Computed values

Task: estimate the r2SCAN+rVV10 result for Sn<sub>2</sub>Bi<sub>2</sub>Se<sub>5</sub> (space group P-3m1).
Answer: E<sub>form</sub> -0.44 eV/atom

Task: estimate the r2SCAN+rVV10 result for BaICl (space group P4/nmm).
Answer: E<sub>form</sub> -2.61 eV/atom

Task: estimate the DFT (r2SCAN) result for Pd<sub>6</sub>MgSb (space group Fm-3m).
Answer: E<sub>form</sub> -0.46 eV/atom

Task: estimate the r2SCAN+rVV10 result for brannerite V<sub>2</sub>CdO<sub>6</sub>.
Answer: E<sub>form</sub> -2.34 eV/atom

Q: What does DFT (r2SCAN) give for brookite TiO<sub>2</sub> (space group Pbca)?
A: The E<sub>form</sub> is -3.34 eV/atom.
Experimentally, it has a formation enthalpy of -941.8 kJ/mol (brookite, 298 K).

Q: What does hybrid DFT (HSE06) give for Lu2Pt2O7 (space group Fd-3m)?
A: The E<sub>form</sub> is -2.07 eV/atom.

Q: What does DFT (r2SCAN) give for Ni7ZnP2 (space group I4/mmm)?
A: The E<sub>form</sub> is -0.39 eV/atom.

Q: What does DFT (r2SCAN) give for CaAu11Al (space group C2/m)?
A: The E<sub>form</sub> is -0.28 eV/atom.

Q: What does DFT (r2SCAN) give for Al<sub>5</sub>CuS<sub>8</sub> thiospinel?
A: The E<sub>form</sub> is -1.18 eV/atom.

Q: What does r2SCAN+rVV10 give for Nd<sub>5</sub>TlSe<sub>4</sub> (space group I4/m)?
A: The E<sub>form</sub> is -1.83 eV/atom.

Task: estimate the DFT (r2SCAN) result for MoZrN<sub>2</sub> (space group P6<sub>3</sub>/mmc) (no spin).
Answer: E<sub>form</sub> -1.03 eV/atom

Task: estimate the DFT (r2SCAN) result for Sc3UN4 (space group I4/mmm).
Answer: E<sub>form</sub> -1.97 eV/atom

Task: estimate the DFT (r2SCAN) result for AlCoSc (space group Cmcm).
Answer: E<sub>form</sub> -0.45 eV/atom

Q: What does DFT (r2SCAN) give for Al<sub>7</sub>Cu<sub>5</sub>Y (space group Imm2)?
A: The E<sub>form</sub> is -0.38 eV/atom.

Task: estimate the r2SCAN+rVV10 result for In<sub>2</sub>Zn<sub>3</sub>Se<sub>6</sub> (space group P3m1).
Answer: E<sub>form</sub> -0.70 eV/atom

Q: What does DFT (r2SCAN) give for Zr<sub>7</sub>PdGe<sub>8</sub>O<sub>32</sub> (space group C2)?
A: The E<sub>form</sub> is -2.54 eV/atom.

Q: What does DFT (r2SCAN) give for Sn<sub>16</sub>Zn<sub>15</sub>WAs<sub>24</sub>N<sub>8</sub> (space group P1)?
A: The E<sub>form</sub> is -0.09 eV/atom.

Task: estimate the DFT (r2SCAN) result for BiPm<sub>15</sub>Se<sub>8</sub>O<sub>48</sub> (space group P1).
Answer: E<sub>form</sub> -2.41 eV/atom

Q: What does DFT (r2SCAN) give for Sr<sub>3</sub>OTe<sub>2</sub> (space group Pnma)?
A: The E<sub>form</sub> is -2.30 eV/atom.

Q: What does hybrid DFT (HSE06) give for CuBC<sub>4</sub>N<sub>4</sub> (space group P-43m)?
A: The E<sub>form</sub> is 0.24 eV/atom.

Q: What does DFT (r2SCAN) give for Sr<sub>3</sub>O<sub>5</sub>C (space group I4/mcm)?
A: The E<sub>form</sub> is -2.62 eV/atom.

Q: What does DFT (r2SCAN) give for V5Si3N (space group P63/mcm)?
A: The E<sub>form</sub> is -0.78 eV/atom.

Q: What does r2SCAN+rVV10 give for AsN (space group P213)?
A: The E<sub>form</sub> is 0.27 eV/atom.

Task: estimate the DFT (r2SCAN) result for V<sub>5</sub>K<sub>3</sub>O<sub>14</sub> (space group P31m).
Answer: E<sub>form</sub> -2.54 eV/atom